Within transition-state theory on HSE06-D3(BJ)//r2SCAN+rVV10 with a CCSD(T) cluster correction, the reaction GaCH3(g) + H* → GaH(CH3)* (insertion in a surface bond) at a surface Ge atom on hydrogen-covered germanium (111) surface (1.25 nm² surface cell) (remark: not checked against measurements) is found to have a log10 of the rate of crossing the barrier in s⁻¹ (from the gas at 1 Torr, per free site, 300 °C) of -3.2, a log10 of the rate of crossing the barrier in s⁻¹ (from the gas at 1 Torr, per free site, 400 °C) of -2.3, a log10 of the rate of crossing the barrier in s⁻¹ (from the gas at 1 Torr, per free site, 500 °C) of -1.7, a log10 of the rate constant of crossing the barrier in s⁻¹ (from the adsorbed state, 300 °C) of 4.1, a log10 of the rate constant of crossing the barrier in s⁻¹ (from the adsorbed state, 400 °C) of 5.3 and a log10 of the rate constant of crossing the barrier in s⁻¹ (from the adsorbed state, 500 °C) of 6.1. Within ωB97M-V/SMD//B3LYP-D4, the aqueous cleavage of the Si-N bond of Si(NH2)2(OH)-NH2 (a cluster model of silicon nitride) by OH⁻ with N(CH3)4⁺ (3 further explicit waters, etchant at 1 mol/L, its parts already together, associative path) (remark: this method missed its lab check) is found to have a Gibbs energy of the product complex relative to the separated reactants (25 °C) of -49.0 kJ/mol. Within RPBE//rev-vdW-DF2, the surface step Si2Cl6* → SiCl2SiCl3* + Cl* on the Ni termination of δ-Ni2Si(100) (cell axes b < a < c) covered beforehand with 3.8 CO per nm² (surface cell area 1.05 nm²) (remark: the layer rearranges into a higher form than its reference, and a lower one may exist; any barrier to entering the layer is left out; DFT didn't follow the whole path) is found to have an energy of the transition state relative to the gas-phase reactant of 1.64 eV. A free-standing (010) nanofilm (thickness 3 nm) of NiSi (space group Pnma) (18 atomic planes, ordered array of 3.5 H adatoms per nm² on the upper surface) was studied in r²SCAN, where its height of H above the film's highest atom equals 1.34 Å and its shortest distance from adsorbed H to Si equals 1.49 Å. an O vacancy near the interface of SiO2 on 4H-SiC(1-100) (0.4 Å into the amorphous SiO2 from interface 1, at a site bonded to 2 Si) was studied in HISS (remark: one site in one model; one charge is only metastable; its rebonding leaves an atom further out short of a bond; involves a charge that breaks a bond of the interface's own; the same calculation in HSE06 missed its lab check), where its transition level above valence band of 4H-SiC (-1/-2) equals 3.76 eV. A Ga atom (with a share of the trapped electrons; neighbours O at 1.89, 1.90 and 1.99 Å; nearest metal Zn at 2.43 Å; 3.12 Å from the defect) at interstitial H (charge -1; as a hydroxyl; nearest metals Ga at 2.4 Å, Zn at 2.7 Å, Ga at 2.8 Å, Ga at 3.0 Å and Ga at 3.0 Å) in a-GaZnO (Ga:Zn = 2:1) was studied in r²SCAN (remark: a learned potential made the glass; metals trap two of the electrons), where its gain of s electrons in the atom's sphere (relative to the same atom without the defect) equals 0.11. Within r2SCAN+rVV10, a short-circuited TiN(111)/Al0.86B0.14N(0001)/TiN(111) capacitor with a wurtzite film and Ti-terminated electrodes (8 cation planes, ordered alloy with zigzag chains of the minority cation, rock-salt TiN strained to the film, single domain, planes counted from the interface the polarization points away from) (remark: not checked against measurements; an interface reacted) is found to have a density of states at the Fermi level in cation plane 7 of 0.0038 per eV per cation and a density of states at the Fermi level in cation plane 8 of 0.031 per eV per cation. Within HSE, O on N's site next to interstitial H in wurtzite AlN (space group P63mc) (net spin 1 μB at charge +1 and 0 μB at charge 0) (remark: one charge is never the lowest (negative U); such barriers missed their lab check, and real ones can be far lower) is found to have a classical capture barrier from the configuration-coordinate curves (electron capture at charge +1) of 1.00 eV, a Marcus capture barrier (electron capture at charge +1) of 1.32 eV, a classical capture barrier from the configuration-coordinate curves (hole capture at charge 0) of 0.02 eV and a Marcus capture barrier (hole capture at charge 0) of 0.00 eV. Within r2SCAN on r2SCAN+rVV10 geometries, an O atom (bonded to C and Ge, and to Cu of the surface; O-C 1.43 Å, O-Ge 1.87 Å, O-surface Cu 2.04 Å) of intact adsorbed Ge(OMe)4 on clean Cu(111) (adsorbed at an areal density of 1.14/nm²) (remark: at best metastable, as a reacted form is lower) is found to have a Bader charge of O (ground state) of -1.18 e, a Bader charge of O (with the core hole, counting its charge) of -0.73 e and an adsorbate's gain of Bader electrons with the core hole (which overstates the charge transfer) of 0.57. An O atom (bonded to 4 In; 3.52 Å from the defect) at an O vacancy with one H 4.0 Å away (charge -1; as H on metal; the missing O was bonded to 4 In; the metals nearest to the vacant site are In at 1.7 Å, In at 1.9 Å, In at 2.0 Å, Zn at 3.7 Å and Ga at 3.8 Å) in a-InGaZnO (In:Ga:Zn = 4:1:1) was studied in LAK on r2SCAN geometries (remark: such values missed their lab check; a learned potential made the glass; metals trap two of the electrons, and in HSE06 such forms are almost never as stable as charge +1), where its quadrupole coupling C_Q of ¹⁷O equals 2.33 MHz. The reaction HBr(g) → HBr(surface, split or whole) on β-Si3N4(10-10) with 4.5 HBr/nm² adsorbed on the bare surface (1.32 nm² surface cell) was studied in r2SCAN+rVV10 (remark: not checked against measurements; a rebuilt layer, which a real surface needn't reach), where its mean reaction energy (from zero up to this coverage) equals -3.67 eV and its mean reaction energy (from 3.0 per nm² up to this coverage) equals -2.57 eV. Within LAK with a full core hole on r2SCAN geometries, the O atom (of those within 4 Å) whose 1s level changes most at an O vacancy (charge 0) in a-InGaZnO (In:Ga:Zn = 5:1:6) (remark: such values missed their lab check; a learned potential made the glass; some sites may ionize in a larger cell; some sites include a lasting rearrangement of the glass) is found to have a shift of the onset of the O K-edge absorption (relative to the same atom without the defect, mean over the 3 sites where it's bonded to 1 Ga and 3 Zn) of -0.25 eV, a shift of the onset of the O K-edge absorption (relative to the same atom without the defect, mean over the 3 sites where it's bonded to 2 In, 1 Ga and 1 Zn) of -0.33 eV, a shift of the onset of the O K-edge absorption (relative to the same atom without the defect, mean over the 5 sites where it's bonded to 1 In and 3 Zn) of -0.08 eV, a shift of the centroid of the O K-edge absorption (relative to the same atom without the defect, mean over 26 sites) of -0.01 eV, a shift of the centroid of the O K-edge absorption (relative to the same atom without the defect, lowest of 26 sites) of -0.44 eV and a shift of the centroid of the O K-edge absorption (relative to the same atom without the defect, highest of 26 sites) of 0.34 eV.